{"compound": "Si2CGe", "space_group": "No. 6", "system": "V_Si (q = 0) (site 3 of 8), 32 atoms per supercell", "method": "r²SCAN", "mean radial displacement of the defect's first coordination shell (positive outward) [Å]": 0.072, "maximum change in position of a host atom [Å]": 1.978}
{"compound": "AlGa2P3", "space_group": "No. 9", "system": "Al_Ga (q = 0) (site 1 of 2), 48 atoms per supercell", "method": "r²SCAN", "mean radial displacement of the defect's first coordination shell (positive outward) [Å]": 0.002, "maximum change in position of a host atom [Å]": 0.004}
{"compound": "RuRh2", "space_group": "I4/mmm", "system": "neutral Rh vacancy, 27-atom cell", "method": "r²SCAN", "mean radial displacement of the defect's first coordination shell (positive outward) [Å]": -0.007, "maximum change in position of a host atom [Å]": 0.039}
{"compound": "Zn3HgS3Te", "space_group": "No. 8", "system": "V_Hg (q = 0), 32 atoms per supercell", "method": "r²SCAN", "mean radial displacement of the defect's first coordination shell (positive outward) [Å]": -0.271, "maximum change in position of a host atom [Å]": 0.499}